With r2SCAN+rVV10, we obtain for Ag2BeSiTe4 (I-4) (remark: no self-trapped carrier was found) an EST (hole) of 0.00 eV.
With r2SCAN+rVV10, we obtain for HfSnO4 (P2/c) an EST (hole) of 0.68 eV and a STH level depth of 1.90 eV.
With r2SCAN+rVV10, we obtain for Ca4Sb2S (I-42d) (remark: no self-trapped carrier was found) an EST (hole) of 0.00 eV.
With r²SCAN, we obtain for NdGaTe2 (R-3m) (remark: no self-trapped carrier was found) an EST (hole) of 0.00 eV.
With r²SCAN, we obtain for Sr2Ca2Bi2O (I4/mmm) (remark: no self-trapped carrier was found) an EST (hole) of 0.00 eV.
Calculations on KY2CuS4 (Cmcm) with r2SCAN+rVV10 (remark: no self-trapped carrier was found) yield an EST (hole) of 0.00 eV.
Calculations on Zn2SnS4 (I-42m) with r²SCAN (remark: no self-trapped carrier was found) yield an EST (hole) of 0.00 eV.
Calculations on Zr3N4 (Pnma) with r²SCAN (remark: no self-trapped carrier was found) yield an EST (hole) of 0.00 eV.